First-principles data

At the r²SCAN+rVV10 level, Ge-doped monoclinic ZrO2 (P21/c, 12.5% of cation sites) with the dopants successively filling adjacent cation planes perpendicular to the a axis of the polar phase (fully relaxed Zr28Ge4O64 supercell) (remark: not checked against measurements) shows a shortest edge of the pseudocubic cell of 5.106 Å, a middle edge of the pseudocubic cell of 5.125 Å and a longest edge of the pseudocubic cell of 5.328 Å.
At the scalar-relativistic r²SCAN level, a two-atom system of uncharged Cl and Ga in free space (lowest-energy state found, μ > 0 for Ga(δ+) polarity) shows a dipole moment (1.8 Å apart) of -0.47 D and a dipole moment (2 Å apart) of 0.87 D.
At the rev-vdW-DF2 level, an ordered monolayer of the aminosilane C14H16F17NSi (O-H* + R-SiMe2(NMe2) → O-SiMe2R* + HNMe2, R = 1H,1H,2H,2H-perfluorodecyl) on α-quartz SiO2(0001) surface with a geminal silanol density of 9.7 nm⁻² (2.44 × 10¹⁴ molecules/cm², 2 per cell) (remark: this kind of calculation missed its lab check; such tilts were far too large) shows a mean tilt of the tails from the surface normal of 47 degrees.
According to dielectric-dependent range-separated hybrid r²SCAN, OH_Se defect in free-standing single-layer 2H-MoSe2 (remark: such values missed their lab check) has a transition level above valence band (+1/0) of 1.54 eV, a transition level below conduction band (+1/0) of 0.89 eV and a transition level relative to the vacuum level (+1/0) of -4.44 eV.